{"compound": "a-SiO2 with a surface OH coverage of 4.1 per nm²", "system": "reaction [C4H12NSi]* + Ru(dmbd)(CO)3 → [C4H12NSi]Ru(dmbd)(CO)2* + CO (Ru(dmbd)(CO)3 = tricarbonyl(2,3-dimethylbutadiene)ruthenium) at a full inhibitor layer of bis(dimethylamino)dimethylsilane (bound by SiMe2(NMe2)2 + H* → SiC4H12N* + C2H7N; 2.1 per nm²), lateral cell area: 1.45 nm²", "method": "HSE06-D3(BJ)//r2SCAN+rVV10", "remark": "not checked against measurements; one patch of a glass that a learned potential made; the slab has a lower form", "final-state energy with products adsorbed, relative to reactants at infinite separation [eV]": 0.52, "reaction energy between isolated reactants and isolated products [eV]": 0.72}
{"compound": "OBO adsorbed on Mo(110)", "method": "rev-vdW-DF2", "nearest-neighbour O_ads–Mo_surf distance [Å]": 2.19, "nearest-neighbour B_ads–Mo_surf distance [Å]": 2.22, "length of the longest O-B bond within the adsorbed species [Å]": 1.36}
{"compound": "Si(111) with a single hydrogen atom chemisorbed on each first-layer silicon atom", "system": "etch step (*Si)GeH2F + H2O(g) → *SiH + GeH2F(OH)(g) (H2O breaking the last Ge-Si back bond), periodic slab with a lateral area of 1.15 nm²", "method": "r2SCAN+rVV10", "remark": "not checked against measurements", "ΔE_ads prior to reaction (< 0 when bound) [eV]": -0.32, "ΔE_rxn with reactants and products at infinite separation [eV]": 0.13, "ΔE_rxn from isolated reactants to adsorbed products (before desorption) [eV]": -0.03, "E_des of the gaseous product [eV]": 0.16}
{"compound": "amorphous InGaZnO4 of low density (5.53 g/cm³)", "system": "O atom (bonded to 2 In and 2 Ga; 3.20 Å from the defect) at an O vacancy holding one H (charge +1; as H on metal; the missing O was bonded to 2 In and 1 Zn; nearest metals In at 2.1 Å, In at 2.1 Å, Zn at 2.7 Å, Zn at 3.6 Å and Zn at 3.6 Å)", "method": "r2SCAN meta-GGA", "remark": "not checked against measurements; a learned potential made the glass; without the cell's charged background, about 0.2 eV higher per unit of positive charge; with the core hole its sign may differ", "O 1s XPS binding energy shift (initial-state approximation) referenced to the mean of all O sites in the defect-free film [eV]": 0.63, "initial-state oxygen 1s core-electron binding energy minus that of the same atom without the defect [eV]": 0.03}
{"compound": "clean Cr2O3(01-12) slab", "system": "reaction Cr* + SiCl4(g) → [1 Si in Cr's place, with 1 Cl adsorbed]* + CrCl3(g) at a top Cr atom (originally bonded to 5 O), lateral cell area of 1.32 nm²", "method": "r2SCAN+rVV10", "remark": "not checked against measurements", "conversion reaction energy [eV]": 0.43}
{"compound": "an N vacancy near the interface of Si3N4 on the polar faces of Al0.25Ga0.75N", "system": "1.8 Å into the amorphous Si3N4 from interface 2, the N face, (000-1), of Al0.25Ga0.75N against Si3N4, at a site bonded to 3 Si", "method": "r2SCAN meta-GGA", "remark": "one site in one model; one charge is only metastable; the glass itself may hold the carrier; the same calculation in HSE06 missed its lab check", "E(+3/+2) − E_V, with E_V of Al0.25Ga0.75N [eV]": 0.61}
{"compound": "ZnEt2 adsorbed on bare Ti(0001)", "system": "coverage 0.84 per nm², reacted: split into ZnC2H5 (on Ti), C2H2 (on Ti) and 3 × H (on Ti), 1 Zn-C and 3 C-H bonds opened", "method": "vdW-DF2", "remark": "the same calculation in r2SCAN+rVV10 missed its lab check; other products may be lower", "E_ads for reactive adsorption from the gas phase (negative if exothermic) [eV]": -4.26}
{"compound": "Cu in place of one Ru atom 0.7 Å below the Ru(10-10) surface", "method": "rev-vdW-DF2", "remark": "this method missed its lab check on pure metals", "substitution energy of Cu for Ru relative to bulk Cu and bulk Ru [eV]": 0.23, "E_segr from a like site at 4.6 Å depth to this site (negative if exothermic) [eV]": -0.62}